DFT results

Within the Bethe-Salpeter equation (on r²SCAN's bands), Sn(NH3)Br2 (space group Cm) is found to have a lowest singlet exciton binding energy from the Bethe–Salpeter equation of 0.523 eV, a first bright exciton energy above S1 of 0.000 meV, a total oscillator strength of the lowest bright exciton of 5.31 per nm³, a lowest bright exciton oscillator strength for optimally polarised light of 15.9 per nm³ and an energy of the lowest singlet exciton relative to the lowest triplet of 569.3 meV.
Within the Bethe-Salpeter equation (on r²SCAN's bands), Mg3(BO3)2 (space group Pnnm) (gap: G0W0) is found to have a lowest singlet exciton binding energy from the Bethe–Salpeter equation of 1.470 eV, a first bright exciton energy above S1 of 130 meV, an energy of the first non-dark singlet exciton relative to the lowest singlet of 130 meV, a total oscillator strength of the lowest bright exciton of 0.13 per nm³, a lowest bright exciton oscillator strength for optimally polarised light of 0.4 per nm³ and an energy of the lowest singlet exciton relative to the lowest triplet of 149.6 meV.
RbSb2F11 (space group P-1, #2) (gap: G0W0) was studied in the Bethe-Salpeter equation (on r²SCAN's bands), where its lowest singlet exciton binding energy from the Bethe–Salpeter equation equals 2.947 eV, its first bright exciton energy above S1 equals 617 meV, its energy of the first non-dark singlet exciton relative to the lowest singlet equals 302 meV, its total oscillator strength of the lowest bright exciton equals 0.16 per nm³, its lowest bright exciton oscillator strength for optimally polarised light equals 0.5 per nm³ and its energy of the lowest singlet exciton relative to the lowest triplet equals 311.9 meV.
Hg2HfCl6 (space group C2/m) was studied in the Bethe-Salpeter equation (on r²SCAN's bands), where its lowest singlet exciton binding energy from the Bethe–Salpeter equation equals 0.473 eV, its first bright exciton energy above S1 equals 0.000 meV, its energy of the first non-dark singlet exciton relative to the lowest singlet equals 0.000 meV, its total oscillator strength of the lowest bright exciton equals 1.83 per nm³ and its lowest bright exciton oscillator strength for optimally polarised light equals 5.5 per nm³.
Within the Bethe-Salpeter equation (on r²SCAN's bands), KCaH3 (space group Pm-3m, #221) is found to have a lowest singlet exciton binding energy from the Bethe–Salpeter equation of 1.038 eV, a first bright exciton energy above S1 of 121 meV, a total oscillator strength of the lowest bright exciton of 9.33 per nm³, a lowest bright exciton oscillator strength for optimally polarised light of 9.3 per nm³ and an energy of the lowest singlet exciton relative to the lowest triplet of 385.7 meV.
KAcS2 (space group P6_3/mmc, #194) was studied in the Bethe-Salpeter equation (on r²SCAN's bands), where its lowest singlet exciton binding energy from the Bethe–Salpeter equation equals 0.495 eV, its first bright exciton energy above S1 equals 104 meV, its energy of the first non-dark singlet exciton relative to the lowest singlet equals 104 meV and its energy of the lowest singlet exciton relative to the lowest triplet equals 99.5 meV.
Within the Bethe-Salpeter equation (on r²SCAN's bands), KBr2 (space group C2/m, #12) is found to have a lowest singlet exciton binding energy from the Bethe–Salpeter equation of 2.312 eV, a first bright exciton energy above S1 of 1484 meV and an energy of the lowest singlet exciton relative to the lowest triplet of 596.8 meV.
Within the Bethe-Salpeter equation (on r²SCAN's bands), CsTaB2O6 (space group Pmn21) (gap: G0W0) is found to have a lowest singlet exciton binding energy from the Bethe–Salpeter equation of 0.951 eV, a first bright exciton energy above S1 of 200 meV, an energy of the first non-dark singlet exciton relative to the lowest singlet of 23 meV, a total oscillator strength of the lowest bright exciton of 0.32 per nm³, a lowest bright exciton oscillator strength for optimally polarised light of 1.0 per nm³ and an energy of the lowest singlet exciton relative to the lowest triplet of 237.3 meV.
K2MgH2F2 (space group I4/mmm, #139) was studied in the Bethe-Salpeter equation (on r²SCAN's bands), where its lowest singlet exciton binding energy from the Bethe–Salpeter equation equals 1.628 eV, its first bright exciton energy above S1 equals 0.000 meV, its total oscillator strength of the lowest bright exciton equals 8.76 per nm³, its lowest bright exciton oscillator strength for optimally polarised light equals 13.1 per nm³ and its energy of the lowest singlet exciton relative to the lowest triplet equals 760.3 meV.
Within the Bethe-Salpeter equation (on r²SCAN's bands), PbUO4 (space group R-3m) is found to have a lowest singlet exciton binding energy from the Bethe–Salpeter equation of 0.341 eV, a total oscillator strength of the lowest bright exciton of 0.27 per nm³ and an energy of the lowest singlet exciton relative to the lowest triplet of 20.9 meV.
Within the Bethe-Salpeter equation (on r²SCAN's bands), rubidium borohydride (RbBH4) (space group F-43m, #216) (gap: HSE06) is found to have a lowest singlet exciton binding energy from the Bethe–Salpeter equation of 1.723 eV, a first bright exciton energy above S1 of 0.000 meV, an energy of the first non-dark singlet exciton relative to the lowest singlet of 0.000 meV, a total oscillator strength of the lowest bright exciton of 8.58 per nm³ and a lowest bright exciton oscillator strength for optimally polarised light of 8.6 per nm³.
Within the Bethe-Salpeter equation (on r²SCAN's bands), TiGe2TeF6 (space group P1, #1) is found to have a lowest singlet exciton binding energy from the Bethe–Salpeter equation of 0.496 eV and an energy of the lowest singlet exciton relative to the lowest triplet of 1.9 meV.
Within the Bethe-Salpeter equation (on r²SCAN's bands), SrHgO2 (space group R-3m, #166) is found to have a lowest singlet exciton binding energy from the Bethe–Salpeter equation of 1.161 eV and an energy of the lowest singlet exciton relative to the lowest triplet of 442.1 meV.
Within the Bethe-Salpeter equation (on r²SCAN's bands), KBaCl3 (space group P3m1) (gap: G0W0) is found to have a lowest singlet exciton binding energy from the Bethe–Salpeter equation of 1.251 eV, a first bright exciton energy above S1 of 41 meV, a total oscillator strength of the lowest bright exciton of 0.17 per nm³, a lowest bright exciton oscillator strength for optimally polarised light of 0.2 per nm³ and an energy of the lowest singlet exciton relative to the lowest triplet of 258.2 meV.
β-thallium tellurite was studied in the Bethe-Salpeter equation (on r²SCAN's bands), where its lowest singlet exciton binding energy from the Bethe–Salpeter equation equals 0.292 eV and its energy of the first non-dark singlet exciton relative to the lowest singlet equals 0.000 meV.
Within the Bethe-Salpeter equation (on r²SCAN's bands), Cs2ZrH4F2 (space group I4/mmm, #139) is found to have a lowest singlet exciton binding energy from the Bethe–Salpeter equation of 2.288 eV, a first bright exciton energy above S1 of 0.000 meV, a total oscillator strength of the lowest bright exciton of 0.49 per nm³, a lowest bright exciton oscillator strength for optimally polarised light of 0.7 per nm³ and an energy of the lowest singlet exciton relative to the lowest triplet of 361.5 meV.
LiRhTiO4 (space group Imma, #74) was studied in the Bethe-Salpeter equation (on r²SCAN's bands), where its lowest singlet exciton binding energy from the Bethe–Salpeter equation equals 0.387 eV, its energy of the first non-dark singlet exciton relative to the lowest singlet equals 0.000 meV and its energy of the lowest singlet exciton relative to the lowest triplet equals 219.7 meV.
Within the Bethe-Salpeter equation (on r²SCAN's bands), S4O11 (space group P1) (gap: G0W0) is found to have a lowest singlet exciton binding energy from the Bethe–Salpeter equation of 2.954 eV, a first bright exciton energy above S1 of 0.000 meV, a total oscillator strength of the lowest bright exciton of 0.70 per nm³, a lowest bright exciton oscillator strength for optimally polarised light of 2.1 per nm³ and an energy of the lowest singlet exciton relative to the lowest triplet of 1095.0 meV.
Within the Bethe-Salpeter equation (on r²SCAN's bands), λ-tantalum pentoxide is found to have a lowest singlet exciton binding energy from the Bethe–Salpeter equation of 0.274 eV, an energy of the first non-dark singlet exciton relative to the lowest singlet of 274 meV and an energy of the lowest singlet exciton relative to the lowest triplet of 2.6 meV.
KSrCeSbO6 (space group R3, #146) was studied in the Bethe-Salpeter equation (on r²SCAN's bands), where its lowest singlet exciton binding energy from the Bethe–Salpeter equation equals 1.171 eV, its first bright exciton energy above S1 equals 375 meV, its total oscillator strength of the lowest bright exciton equals 0.20 per nm³ and its energy of the lowest singlet exciton relative to the lowest triplet equals 10.1 meV.
monoclinic dinitrogen tetroxide (space group P2_1/c, #14) was studied in the Bethe-Salpeter equation (on r²SCAN's bands), where its lowest singlet exciton binding energy from the Bethe–Salpeter equation equals 3.510 eV and its singlet-triplet splitting of the lowest excitons equals 500.4 meV.
ZnScGaO4 (space group R3m) (gap: G0W0) was studied in the Bethe-Salpeter equation (on r²SCAN's bands), where its lowest singlet exciton binding energy from the Bethe–Salpeter equation equals 0.343 eV, its first bright exciton energy above S1 equals 0.000 meV and its energy of the first non-dark singlet exciton relative to the lowest singlet equals 0.000 meV.
SrGe2S5 (space group Fd-3m, #227) (gap: HSE06) was studied in the Bethe-Salpeter equation (on r²SCAN's bands), where its lowest singlet exciton binding energy from the Bethe–Salpeter equation equals 0.507 eV, its first bright exciton energy above S1 equals 395 meV, its energy of the first non-dark singlet exciton relative to the lowest singlet equals 395 meV, its total oscillator strength of the lowest bright exciton equals 0.35 per nm³, its lowest bright exciton oscillator strength for optimally polarised light equals 0.4 per nm³ and its energy of the lowest singlet exciton relative to the lowest triplet equals 151.9 meV.
Sn2(BO3)Br (space group P321, #150) was studied in the Bethe-Salpeter equation (on r²SCAN's bands), where its lowest singlet exciton binding energy from the Bethe–Salpeter equation equals 0.371 eV, its first bright exciton energy above S1 equals 0.000 meV, its total oscillator strength of the lowest bright exciton equals 3.18 per nm³, its lowest bright exciton oscillator strength for optimally polarised light equals 4.8 per nm³ and its energy of the lowest singlet exciton relative to the lowest triplet equals 299.6 meV.